DFT (PBE) gives TiSiC2 (P63mc) a mean electron effective mass of 0.72 m_e.